the product complex of the gas-phase ligand exchange Ir(acac)(cod) + BCl3 → Ir(cod)Cl + BCl2OC(CH3)(CHC(CH3)(O)) (singlet; acac: acetylacetonate, cod: 1,5-cyclooctadiene) was studied in PW6B95-D3(BJ)//ωB97X-D3(BJ) (remark: not checked against measurements), where its relative enthalpy ΔH at 298 K (isolated reactants taken as zero) equals -141.0 kJ/mol. C bound to the Ti vacancy in TiB2 (P6/mmm, #191) (C with 3 NN B, host B off-site, incl. E_f(V_Ti), relative to diamond and pure Ti) was studied in RPBE on rescaled r2SCAN geometries (remark: not checked against measurements), where its solution energy without ZPE correction equals 7.40 eV. Within RPBE//rev-vdW-DF2, the reaction Zr(CH3O)(MeCp)2(CH3)(g) + 2 SiH3CH3(g) → ZrSi2(s) + MeCpH(g) + cyclo[C(CH2)CHCHCHCH](g) + 3/2 C2H4(g) + HCHO(g) + 5 H2(g) (MeCpH: 1-methylcyclopentadiene) (remark: this method missed its lab check, putting depositions too far uphill) is found to have an electronic energy of reaction of 5.48 eV, a reaction free energy at 200 °C with each gas at 1 bar of 0.84 eV, a reaction free energy at 300 °C with each gas at 1 bar of 0.03 eV and a reaction free energy at 400 °C with each gas at 1 bar of -0.79 eV. The etch step (*O)3Si(OCH3) + HF(g) + HF(g) → (*O)2SiF(OCH3) + *OH + HF(g) (HF breaking the Si-O back bond, with a second HF as the proton's relay) on α-cristobalite SiO2(101) with 4.9 OCH3 per nm² (simulation cell of 1.63 nm²) was studied in r2SCAN+rVV10, where its newly formed Si–F bond distance in the product state equals 1.60 Å and its newly formed O–H bond distance in the product state equals 0.96 Å.